DFT results

Calculations on a neutral germanium monovacancy in tetragonal LaZrGe (space group No. 129) (24-atom cell, chemical potentials of the pure elements) with MACE-MPA-0 (machine-learned potential) yield a defect formation energy of 3.09 eV.
Calculations on monoclinic YPdAuZn₅ (space group No. 12) with PBEsol yield a D(E) averaged from about 0.4 eV below to about 0.4 eV above EF of 0.369 states/eV per atom.
Calculations on trigonal MgIr₂Sn₂(11-20) (space group No. 164) (8.9 Å thick) with vdW-DF-cx (remark: doubtful: it includes the strain energy of another functional's geometry) yield a surface energy of 1.33 J/m².
With r²SCAN, we obtain for Ti substituting for Sc in Sc3RuGa3Ge2 (space group P31m) (1 in 9) a D(E) averaged from about 0.4 eV below to about 0.4 eV above EF of 0.277 states/eV per atom.
With PBEsol, we obtain for tetragonal Nb₅W₄Al(101) (space group No. 123) (6.4 Å thick) a surface energy of 3.31 J/m².
Calculations on tetragonal Ta₂Pd₃ (space group No. 139) with r²SCAN yield an a-axis length of 2.821 Å, a c-axis length of 19.93 Å, a ρ of 14.26 g/cm³, a mean distance to the closest neighbouring atom of 2.786 Å and a shortest nearest-neighbor distance of 2.777 Å.
With PBEsol, we obtain for a neutral aluminum monovacancy in monoclinic ordered In₀.₆Al₀.₄As₀.₂Sb₀.₈ (space group No. 5) (30-atom cell, chemical potentials of the pure elements) a defect formation energy of 2.46 eV.
Calculations on tetragonal ordered Hf₀.₂Ti₀.₈N(110) (space group No. 139) (4.3 Å thick) with AM05 (remark: doubtful) yield a D(E) averaged from about 0.2 eV below to about 0.2 eV above EF of 0.454 states/eV per atom.
Calculations on the (010) surface of RuPSe (space group P21/c) (11.8 Å film) with r2SCAN+D3(BJ)-ATM (remark: doubtful: the gap is so narrow that the bands may be crossed or inverted) yield a calculated lowest direct bandgap of 0.425 eV.
When bulk NbRh (L1_0, P4/mmm) is measured, the band gap is 0 eV (a metal, no gap). Calculations on the (101) surface of NbRh (space group P4/mmm) (4.6 Å film) with HSE12s+SOC yield a calculated Eg of 0.00 eV.
Calculations on ScMnGe (space group I4/mmm) with LDA yield a total magnetic moment per atom of 0.47 μ_B/atom.
Calculations on substitutional cadmium on the copper site in monoclinic AgCu₂O₄ (space group No. 15) (1 out of 8) with r²SCAN yield a substitutional energy of 0.34 eV.